First-principles data

Calculations on the MoHCp(CO)3/H₂O thermal ALD process for Mo on Mo(110) (doses: 10 Pa for 2 s then 100 Pa for 10 s, with 5 s purges) with a mean-field microkinetic model on optB88-vdW//rev-vdW-DF2 (worse than guessing on published processes) (remark: this model missed its lab check; the model has no sink for the precursor's carbon, so any that stays limits growth; saturation is unsure, as dense layers rebuild the surface; no growth of Mo, with solid C favoured; that may be false, as this functional puts deposition too far uphill) yield a net Mo growth per cycle (100 °C) of 0.00 atoms/nm², a net Mo growth per cycle (200 °C) of 0.00 atoms/nm² and a net Mo growth per cycle (300 °C) of 0.037 atoms/nm².
With ωB97M-V//r2SCAN+rVV10, we obtain for an inhibitor layer of (dimethylamino)trimethylsilane (bound by SiMe3(NMe2) → SiC3H9* + C2H6N*, opening a bond of the surface) on SiO₂ (amorphous, 4.1 surface F per nm²) (lateral cell area: 1.45 nm²) (remark: r2SCAN+rVV10 missed its lab check on layers' densities and losses; one more molecule would fit; one patch of a glass that a learned potential made; sensitive to the site; the slab has a lower form; this layer may not form) a reaction energy per added molecule (from 0 to 0.7 per nm²) of -2.37 eV and a reaction energy per added molecule (from 0.7 to 1.4 per nm²) of -0.79 eV.
Calculations on a Mn substitutional on La in A-type La₂O₃ (M_tot = 3 μ_B at q = +1, M_tot = 4 μ_B at q = 0, metastable state at q = +1) with r²SCAN (remark: one charge is never the lowest (negative U); may be a broken-symmetry spin state; the host also self-traps holes; such energies were too low in their lab check) yield a vertical photoionization energy (hole release from charge +1) of 2.72 eV.
Calculations on near-surface diffusion of atomic N into the Ir(111) slab (weakest-bound N_ads of 6 per cell (10.3 atoms nm⁻²), starting in the first 2.15 Å below the surface and ending 2.15–4.3 Å below it, both at minimum-energy sites, coadsorbates staying on the surface) with RPBE on rescaled rev-vdW-DF2 geometries (remark: not checked against measurements) yield an overall barrier (without zero-point energy) of 1.98 eV.
With HSE06-D3//r2SCAN+rVV10, we obtain for SiHMe3 adsorbed on amorphous Al2O3 with 7.2 OH per nm² (coverage 0.90 per nm², intact) (remark: not checked against measurements; one small patch, and a learned potential made the glass; the surface is metastable, as it has a lower form) an adsorption energy (negative if bound) of -0.69 eV.
Calculations on the conversion of the SiI₃OC(CH₃)(CHC(CH₃)(O)) adsorbate to acetylacetonate and SiI₃ adspecies at the Si-terminated (011) face of IrSi (Miller indices for a unit cell with b < a < c) (acac: acetylacetonate) with harmonic transition-state theory on rev-vdW-DF2 (remark: this method missed its lab check on barriers; a lower, chelated state may have been missed; only an estimate, as no saddle converged; further bonds break past the saddle) yield a log10 of the forward rate constant in s⁻¹ (200 °C) of 4.2, a log10 of the forward rate constant in s⁻¹ (300 °C) of 5.6 and a log10 of the forward rate constant in s⁻¹ (400 °C) of 6.6.
With PBEsol on r2SCAN+rVV10 geometries, we obtain for perovskite SrTiO3 with 4 Ba for Sr in 8 formula units (one quasi-random cell, (001) film clamped to the lattice of LaNiO3, space group P42mc, pseudocubic axes a ≤ b) (remark: this method missed its lab check; functionals give different forms of the perovskite cell; for one orientation of the dopants) an optical permittivity along a of 5.96, an optical permittivity along b of 5.96 and an optical permittivity along c of 5.00.
With r²SCAN, we obtain for Co substituting on the Cu site at the (211) twin interface in the θ phase CuAl₂ (areal solute density 1/0.74 nm⁻²) (remark: not checked against measurements) a Rice-Wang change in the work of separation per solute atom (negative if embrittling) (solute at its most stable site on either fracture surface) of 0.05 eV, a change in the work of separation per area (solute at its most stable site on either fracture surface) of 0.01 J/m² and a free-surface segregation energy from a substitutional site in bulk CuAl2 (negative if bound) (solute at its most stable site on either fracture surface) of -0.27 eV.
With HSE06 on r2SCAN geometries, we obtain for an O atom (bonded to 3 Ga; 2.74 Å from the defect) at interstitial H (charge -1; as H on metal; nearest metals Ga at 1.6 Å, Ga at 1.9 Å, Ga at 2.8 Å, Ga at 2.9 Å and Ga at 2.9 Å) in Ga₂O₃ in the amorphous phase (remark: such values missed their lab check; a learned potential made the glass; usually not the lowest form at this charge) a quadrupole coupling C_Q of ¹⁷O of 5.18 MHz.
With transition-state theory on r2SCAN-D4//PBE0-D3(BJ), we obtain for the gas-phase reaction Rh(Me-amd)(CO)2 + H2 → RhH(CO)2 + HMe-amd (Me-amd: N,N'-dimethylacetamidinato) (remark: not checked against measurements; the saddle lies below the separated products; a lower saddle may have been missed; oxidative addition wasn't searched) a log10 of the rate per molecule in s⁻¹ under 100 Pa of the co-reactant (200 °C) of -4.5, a log10 of the rate per molecule in s⁻¹ under 100 Pa of the co-reactant (300 °C) of -2.8 and a log10 of the rate per molecule in s⁻¹ under 100 Pa of the co-reactant (400 °C) of -1.8.
Calculations on a single gas-phase pair of neutral Zn and Mo atoms (spin treatment: unrestricted, state: lowest found) with scalar-relativistic r2SCAN yield an expectation value of S² (2.2 Å apart) of 12.01, an expectation value of S² (2.4 Å apart) of 12.02 and an expectation value of S² (2.6 Å apart) of 12.02.
Calculations on the reaction Ru(dmbd)(CO)3* → Ru(CO)3* + dmbd* on Ru/Si-terminated CsCl-type RuSi(110) (dmbd: 2,3-dimethylbutadiene) with harmonic transition-state theory on rev-vdW-DF2 (remark: this method missed its lab check on barriers; the path may rise further; only an estimate, as no saddle converged) yield a log10 of the forward rate constant in s⁻¹ (200 °C) of 5.1, a log10 of the forward rate constant in s⁻¹ (300 °C) of 6.3, a log10 of the forward rate constant in s⁻¹ (400 °C) of 7.1, a log10 of the backward rate constant in s⁻¹ (300 °C, per site at unit coverages) of -7.9 and a log10 of the reaction probability per collision from the gas (300 °C) of -4.6.
Calculations on the etch step (*Ge)SiF3 + *Ge-F → *Ge + *Ge + SiF4(g) (SiF4 leaving, with a neighbour's F; once the site has reacted with 2 F2; Ge in place of two of the site's Si neighbours) on Si(100)-(2×1) slab fully F-capped at the dimers, one F per dimer atom (lateral cell area of 1.18 nm²) with r2SCAN+rVV10 yield a Si-F distance at the transition state (a bond that the reaction forms) of 1.72 Å, a Ge-F distance at the transition state (a bond that the reaction breaks) of 2.07 Å, a Si-Ge distance at the transition state (a bond that the reaction breaks) of 2.60 Å and a lower bound on the transition state's imaginary frequency of 43 cm-1.
Calculations on an O atom (bonded to 2 In and 1 Ga; 2.74 Å from the defect) at interstitial H (charge -1; as H on metal; nearest metals In at 1.8 Å, In at 2.1 Å, Zn at 2.9 Å, In at 3.4 Å and In at 3.5 Å) in low-density a-InGaZnO₄ (ρ = 5.53 g/cm³) with LAK on r2SCAN geometries (remark: such values missed their lab check; a learned potential made the glass; usually not the lowest form at this charge) yield a quadrupole coupling C_Q of ¹⁷O of 4.01 MHz.
With transition-state theory on optB88-vdW//r2SCAN+rVV10, we obtain for the reaction O-[C6H15Si]* + HfCp(NMe2)3 → O-Hf(C5H5)(NMe2)2* + [C6H15Si]NMe2 (HfCp(NMe2)3 = (cyclopentadienyl)tris(dimethylamido)hafnium) at a full inhibitor layer of butyl(dimethylamino)dimethylsilane (bound by SiMe2(nBu)(NMe2) + H* → SiC6H15* + C2H7N; 2.5 per nm²), less one molecule per cell, on amorphous HfO₂ surface with an OH density of 6.7 nm⁻² (1.19 nm² periodic slab, gas held at 10 Pa) (remark: not checked against measurements; from a constrained structure, not a true saddle; one patch of a glass that a learned potential made; the final products' energy is unknown; with estimated vibrations) a log10 of the net rate per site in s⁻¹, ignoring competing reactions (150 °C) of -37.7, a log10 of the net rate per site in s⁻¹, ignoring competing reactions (250 °C) of -31.6 and a log10 of the net rate per site in s⁻¹, ignoring competing reactions (350 °C) of -27.5.
With LAK on r2SCAN geometries, we obtain for an O atom (bonded to 3 In and 1 Zn at 1.89 to 2.27 Å) in amorphous phase of In-Ga-Zn-O with 10:1:1 cation stoichiometry (pristine, quenched model 3) (remark: such values missed their lab check; a learned potential made the glass) a quadrupole coupling C_Q of ¹⁷O of 1.16 MHz.